formula  space group  case  functional  result
Fe2Co (0 1 0)  Fmmm  film thickness 6.0 Å  AM05  density of states within about 0.2 eV of the Fermi energy 0.889 states/eV per atom; spin polarization near E_F -52.63 %; largest single-site spin moment (m_max) 2.685 μB
Ti3CN2 (0 1 0)  C2/c  film thickness 13.5 Å  DFT (PBE)  density of states within about 0.2 eV of the Fermi energy 0.357 states/eV per atom
TaSTe  R3m  freestanding sheet, layer count 3  PBE+D3(BJ)  density of states within about 0.2 eV of the Fermi energy 0.984 states/eV per atom
omega-phase Ti (0001)  -  film thickness 6.5 Å  DFT (PBEsol)  density of states within about 0.2 eV of the Fermi energy 1.298 states/eV per atom
L11 CuNi (11-20)  -  film thickness 6.2 Å  DFT (r2SCAN)  density of states within about 0.2 eV of the Fermi energy 1.063 states/eV per atom
TiBr3  R-3  -  optB88-vdW  density of states within about 0.2 eV of the Fermi energy 0.735 states/eV per atom; spin polarization near E_F 99.99 %; largest single-site spin moment (m_max) 0.970 μB
CuO  -  (101) film, about 8 Å thick  PBE+U  density of states within about 0.2 eV of the Fermi energy 0.632 states/eV per atom
4H hexagonal Ag (0001)  -  film thickness 4.7 Å  DFT-LDA  density of states within about 0.2 eV of the Fermi energy 0.300 states/eV per atom